First-principles data

Compound & Space group & Case & Theory & Remark & Result & experimental value \\
\hline
TiTa2W3Re4 & R-3m & - & r²SCAN & - & G 153 GPa; Young's modulus (Y) 392 GPa & - \\
CaAcCu$_4$ & Immm, No. 71 & - & r²SCAN & - & ρ$_{calc}$ 6.84 g/cm³; energy of cohesion 3.66 eV per atom; DOS at E$_F$ 0.489 per eV per atom & - \\
Sr$_6$GeAsN$_2$ & Pmn2$_1$, No. 31 & neutral nitrogen vacancy (V$_{\mathrm{N}}$) & r²SCAN & - & vacancy-induced Δμ$_{tot}$ -1.27 μB & - \\
Mg$_2$In$_2$SeS$_4$ & P$\bar{3}$m1, No. 164 & - & r²SCAN+rVV10 & - & formation energy -1.12 eV per atom & - \\
NaHf$_5$Ta$_3$Sb$_4$S$_{24}$ & P312, No. 149 & - & r²SCAN & - & total magnetic moment per atom 0.00 Bohr magnetons per atom & - \\
PtGe$_3$O$_8$ & C2/m, No. 12 & - & r²SCAN & - & ρ$_{calc}$ 7.71 g/cm³; formation energy with respect to competing phases 7 meV per atom; energy of cohesion 4.85 eV per atom & - \\
BaO & P63/mmc & - & r²SCAN & - & computed minimum direct band gap 2.82 eV & BaO (NaCl type, Fm-3m): smallest direct gap 3.98 eV (single crystal, 2 K, direct gap at X point) \\
RbSi$_2$P$_3$ & C2/c, No. 15 & - & r²SCAN & - & G 26 GPa; Young's modulus (Y) 66 GPa & - \\
In$_2$SeS & P6$_3$mc, No. 186 & - & r²SCAN+rVV10 & - & G 16 GPa; Young's modulus (Y) 41 GPa & - \\
Cs$_3$K$_2$Sr$_2$Ta$_2$O$_8$F$_3$ & C2/m, No. 12 & - & PBE0 & - & volume 23.8 A^3/atom & - \\
Fe$_{28}$Ga$_5$Te$_8$ & P4/m, No. 83 & - & r²SCAN & - & K$_0$ 51 GPa & - \\
Gd$_6$WO$_{12}$ & R$\bar{3}$, No. 148 & - & HSE & - & computed minimum direct band gap 4.45 eV & - \\
Lu5Si3C & P63/mcm & (10-12) surface & r²SCAN & - & WF 3.55 eV & - \\
TaVHgC & P$\bar{3}$m1, No. 164 & - & r²SCAN & - & G 76 GPa; Young's modulus (Y) 195 GPa & - \\
(110)-oriented MgPtSn surface & F$\bar{4}$3m, No. 216 & - & r²SCAN & - & WF 4.18 eV & - \\
(100)-oriented Sr$_2$BN$_2$F surface & Pnma, No. 62 & - & r²SCAN & - & γ$_{surf}$ 0.92 J/m² & - \\
As$_2$P$_9$ & C2/c, No. 15 & - & vdW-DF3-opt2 & - & volume 22.4 A^3/atom & - \\
InGa$_5$Se$_4$S$_2$ & Cm, No. 8 & - & r²SCAN+rVV10 & - & total magnetic moment per atom 0.00 Bohr magnetons per atom & - \\
TaW$_6$Pt & P4/nmm, No. 129 & - & r²SCAN & - & volume 16.1 A^3/atom & - \\
Hg1 Sc2 Se4 & Fd-3m & (111) slab & r²SCAN & - & γ$_{surf}$ 0.55 J/m² & - \\
(100)-oriented Ta$_3$Ga$_7$Al$_2$ surface & C2/m, No. 12 & - & RPBE & - & ΔE_C (RPBE) 2.70 eV & - \\
(114)-oriented Mg$_8$ZrHg$_7$ surface & Pmm2, No. 25 & - & r²SCAN & on the second side of (114), next to Mg and Zr & final-state energy for H$_2$ dissociation onto adjacent sites (r2SCAN) -0.80 eV & - \\
Ba3SiTeSe4 & I4/mcm & - & r²SCAN & - & ρ$_{calc}$ 5.05 g/cm³; formation energy with respect to competing phases 47 meV per atom; energy of cohesion 4.33 eV per atom & - \\
AuHf$_{30}$SnC$_{15}$TeBr$_{28}$ & Cm, No. 8 & - & r²SCAN & - & max. atomic moment 0.14 μB; J$_s$ 0.01 T; abs((N_↑ − N_↓)/(N_↑ + N_↓)) at E$_F$ 25 % & - \\
Al5 Bi1 Si2 Te4 & C2/m & - & r²SCAN+D4 & - & G 17 GPa; Young's modulus (Y) 43 GPa & - \\
Cs1 Nb4 S4 Ta26 & Fmmm & - & r²SCAN & - & volume 19.4 A^3/atom & - \\
Rb$_5$Mn$_2$O$_8$(O$_2$)$_2$ & P$\bar{1}$, No. 2 & - & r²SCAN & - & ρ$_{calc}$ 3.68 g/cm³; energy of cohesion 3.79 eV per atom & - \\
Hg2CdZnSe4 & I-4 & - & r²SCAN+rVV10 & - & K$_0$ 57 GPa & - \\
Hf$_2$Bi$_2$N & R$\bar{3}$m, No. 166 & - & vdW-DF-cx & - & ρ$_{calc}$ 12.49 g/cm³; formation energy with respect to competing phases 89 meV per atom; DOS at E$_F$ 0.37 per eV per atom & - \\
hexagonal WS$_2$ & - & - & r²SCAN & - & formation energy -0.91 eV per atom & formation enthalpy -62 kcal/mol (298 K) \\
(130)-oriented Ba$_{16}$HgPt$_7$O$_{24}$ surface & Cmmm, No. 65 & - & r²SCAN & - & γ$_{surf}$ 0.73 J/m² & - \\
(001)-oriented Fe$_5$GeB$_2$ surface & I4/mcm, No. 140 & - & RPBE & - & *COOH adsorption energy ΔE from RPBE -0.30 eV; *HCOO adsorption energy ΔE from RPBE -0.68 eV; E$_{ads}$(COOH) − E$_{ads}$(HCOO) (RPBE) 0.38 eV & - \\